N on O's site near the interface of amorphous HfO2 on amorphous InGaZn4O7 (2.7 Å into the amorphous InGaZn4O7 from interface 1) was studied in TASK (remark: one site in one model; a metastable level in HSE06; the glass itself may hold the carrier; the same calculation in HSE06 missed its lab check), where its thermodynamic charge-state transition energy (+1/0) measured from the valence band top of amorphous InGaZn4O7 equals 0.44 eV.

Within r²SCAN, interstitial O atom in the vicinity of the a-Al2O3/a-InGaZn4O7 interface (7.0 Å into the amorphous InGaZn4O7 from interface 2, bonded to 1 In + 3 Zn at charge +2, bonded to 1 Ga + 2 In + 1 Zn at charge -2) (remark: one site in one model; a metastable level in HSE06; the glass itself may hold the carrier; the defect moves or rebonds away from this site; not converged with the cell's size; the same calculation in HSE06 missed its lab check) is found to have a thermodynamic charge-state transition energy (-1/-2) measured from the valence band top of amorphous InGaZn4O7 of 0.24 eV.